Simulation summary

r²SCAN with HSE06 band edges predicts that YIr on a SiGe(001) substrate (remark: this method failed its lab check) has a Schottky barrier Φn of 0.30 eV and a Schottky barrier Φp of 0.73 eV.
r²SCAN+rVV10 predicts that Pmn2_1 WTe2(001) on an I4_1/amd GdVO4(100) substrate (remark: this method failed a lab check: work of separation) has a W_sep of 0.39 J/m².
HSE06 + spin-orbit coupling gives the Si0.46875Ge0.46875Sn0.0625/Ge0.90625Sn0.09375 heterojunction (substrate: Ge(001)) a band offset CBM(second layer) − CBM(first layer) of 0.150 eV, a band offset VBM(first layer) − VBM(second layer) of -0.467 eV, a computed bandgap of the first layer of 0.776 eV and a computed bandgap of the second layer of 0.459 eV.
r²SCAN with HSE06 band edges predicts that NbPt on an a-SiO2 substrate (remark: a learned potential made the glass; doubtful) has a Schottky barrier Φp of 4.973 eV.